DFT results

compound & space group & method & result \\
\hline
VW7 & P4/mmm & r²SCAN & calculated density 17.83 g/cc; mean nearest-neighbor separation 2.720 Å; lattice parameter a 4.447 Å; c 6.299 Å; mean V-site bond distance (CN = 8) 2.715 Å \\
VRh2Ir & P4/mmm & r²SCAN & ρλ perpendicular to the c-axis 9.988 10⁻¹⁶ Ω m²; product of resistivity and electron mean free path along the c direction 9.695 10⁻¹⁶ Ω m² \\